Simulation summary

* interstitial Zn atom in amorphous hydrogenated silicon carbonitride, a-SiCN:H, containing 21 at.% H, q = 0, average of the lowest-energy sites of the cells: r2SCAN meta-GGA (remark: not checked against measurements; the glass is a bond-switching model; the guest binds to a flaw of the glass in some cells) solution energy with bulk zinc as the reference state -0.21 eV, formation energy with μ_Zn set to the energy of an isolated Zn atom -1.69 eV
* the gas-phase dissociation SnF2Br2 → SnFBr2 + F: CCSD(T)//ωB97X-D3(BJ) (remark: not checked against measurements) dissociation energy at 0 K 4.67 eV
* gaseous AsHCl2: PBE0-D3(BJ) electric dipole moment 1.92 D, ε<sub>HOMO</sub> -8.11 eV, computed ΔE<sub>HOMO</sub>-LUMO 6.33 eV, vibrational zero-point energy 27.8 kJ/mol, entropy at 298 K and standard pressure 304 J/(mol K), wavenumber of the strongest IR-active mode in the harmonic approximation 397 cm-1
* splitting of the silicon model compound SiH<sub>2</sub>(SiH<sub>3</sub>)-SiH<sub>3</sub> at the Si-Si bond by H<sub>3</sub>PO<sub>4</sub> in water, 3 additional explicit water molecules, 1 M etchant, direct pathway without adduct formation: ωB97M-V/SMD//B3LYP-D4 (remark: this method missed its lab check) ΔE<sub>el</sub>(separated reactants → reactant complex) -29.1 kJ/mol, electronic energy of the transition state relative to the separated reactants (Si-O forms, Si-Si breaks and 2 H transfers) 80.9 kJ/mol, ΔE<sub>elec</sub> of the product complex vs. separated reactants -92.8 kJ/mol
* a-InGaZnO<sub>4</sub> model prepared by cooling at 3 K/ps, O atom (bonded to 2 Ga and 2 Zn at 1.88 to 2.01 Å), pristine structure from quench run 8: LAK on r2SCAN geometries (remark: such values missed their lab check; a learned potential made the glass) ¹⁷O NMR quadrupolar coupling parameter C_Q 2.78 MHz
* amorphous HfO2 with 6.7 OH per nm², methoxo(methyl)bis(methylcyclopentadienyl)hafnium adsorbed on a full inhibitor layer of butylphosphonic acid (bound by BuPO3H2 + OH* → PC4H10O3* + H2O; 3.3 per nm²), less one molecule per cell,, 1.19 nm² cell: r2SCAN+rVV10 (remark: not checked against measurements; one patch of a glass that a learned potential made) energy change on adsorption of the intact molecule (negative if bound) -1.16 eV
* gas-phase ion-pair formation e⁻ + Ta(NEt)I3 → Ta(NEt)I2⁺ + I⁻ + e⁻: PBE0-D3(BJ)//ωB97X-D3(BJ) (remark: not checked against measurements) thermochemical threshold at 0 K 7.92 eV
* zinc blende InP (F-43m, No. 216), tungsten-for-indium substitution (WIn), q = +1, spin state 2S = 2: DFT (PBEsol) nearest-neighbor W–P distance (4 P atoms) 2.35 angstrom, W–P bond-stretching force constant (4 nearest P neighbours) 10.2 eV/Å²
* the reaction Ta(N(CH3)2)5(g) + Si2H6(g) → TaSi2(s) + 5 CH3NCH2(g) + 11/2 H2(g): ωB97M-V with measured sublimation enthalpies and rev-vdW-DF2's formation energy of the solid (remark: this method missed its lab check) ΔH_298K for the reaction 4.19 eV
* amorphous In-Ga-Zn-O (In:Ga:Zn = 4:2:3), O atom (bonded to 4 In; to 3 In without the defect; 3.90 Å from the defect) at an O vacancy holding one H (charge -1; as H on metal; the missing O was bonded to 2 In and 2 Ga; nearest metals In at 1.5 Å, Zn at 1.7 Å, In at 2.3 Å, Ga at 2.8 Å and Ga at 3.7 Å): r2SCAN meta-GGA (remark: not checked against measurements; a learned potential made the glass; metals trap two of the electrons, and in HSE06 such forms are almost never as stable as charge +1; without the cell's charged background, about 0.2 eV higher per unit of positive charge; with the core hole its sign may differ) O 1s binding energy shift in the initial-state approximation, relative to the O mean in the pristine film 0.00 eV, ΔE<sub>B</sub>(O 1s, initial state) with respect to the same site in the defect-free cell 0.08 eV
* gallium zinc oxide (amorphous, 1 Ga per 2 Zn), H atom (neighbours Ga at 1.65 Å (which has 3 O), Zn at 1.85 Å (4 O); nearest O at 2.84 and 2.85 Å) at an O vacancy holding one H (charge +1; as H on metal; the missing O was bonded to 2 Ga and 1 Zn; nearest metals Ga at 1.8 Å, Zn at 1.9 Å, Zn at 2.5 Å, Ga at 3.2 Å and Zn at 3.6 Å): HSE06 on r2SCAN geometries (remark: such values missed their lab check, which had only other elements; a learned potential made the glass; includes a lasting rearrangement of the glass) C_Q(²H) 0.058 MHz, electric field gradient asymmetry parameter 0.40
* Y adatom on free-standing monolayer 2H-MoSe<sub>2</sub>: dielectric-dependent range-separated hybrid r2SCAN (remark: a further charge may be stable) favored charge state with the Fermi energy at the gap centre 1 e, most positive stable charge state 2 e, lowest stable charge state 0.00 e
* polar orthorhombic (Pca21) ZrO2 with Sc on 3.12% of the cation sites and Ta on 3.12% of the cation sites, stress-free, one quasi-random Zr30ScTaO64 cell, single domain, axis 1 the long one and 3 along the polarization as counted from fluorite: HSE06 hybrid DFT (remark: not checked against measurements) elastic stiffness C<sub>11</sub> 346 GPa, elastic stiffness C<sub>22</sub> 402 GPa, elastic stiffness C<sub>33</sub> 395 GPa, elastic stiffness C<sub>23</sub> 129 GPa, elastic stiffness C<sub>13</sub> 97 GPa, elastic stiffness C<sub>12</sub> 131 GPa
* polar orthorhombic (Pca21) ZrO<sub>2</sub> with Y on 6.25% of the cation sites and compensating vacancies on 1.56% of the O sites, (001) film, ε<sub>xx</sub> = ε<sub>yy</sub> = 0%, single SQS cell (Zr<sub>30</sub>Y<sub>2</sub>O<sub>63</sub>): DFT-LDA (remark: not checked against measurements) mean static dielectric constant at fixed strain 25.0, out-of-plane static dielectric constant at fixed strain 27.6, mean optical dielectric constant 5.40, ε<sub>aa</sub>(0) at fixed strain, a being the long axis 21.0, clamped static relative permittivity along b 26.3, clamped static relative permittivity along the polar axis c 27.6
* hydroxylated α-cristobalite SiO<sub>2</sub>(101) (4.9 OH/nm², single silanols), etch step (*O)3Si(CF3) + HCl(g) → (*O)2SiCl(CF3) + *OH (HCl breaking the Si-O back bond), 1.63 nm² surface cell: HSE06-D3(BJ)//r2SCAN+rVV10 (remark: r2SCAN+rVV10 missed its lab check on barriers) activation barrier relative to the adsorbed reactants 1.66 eV, relative TS energy (separated reactants = 0) 1.26 eV, activation energy of the reverse reaction 0.98 eV
* amorphous In-Ga-Zn-O (In:Ga:Zn = 1:1:4), O atom (bonded to 1 Ga and 2 Zn; to 1 Ga and 3 Zn without the defect; 3.32 Å from the defect) at an O vacancy holding one H (charge +1; as H on metal; the missing O was bonded to 1 In and 3 Zn; nearest metals Zn at 1.9 Å, Zn at 1.9 Å, Zn at 1.9 Å, In at 2.4 Å and Zn at 3.4 Å): r2SCAN meta-GGA (remark: such values missed their lab check; a learned potential made the glass) ¹⁷O NMR quadrupolar coupling parameter C_Q -2.97 MHz, electric field gradient asymmetry parameter 0.20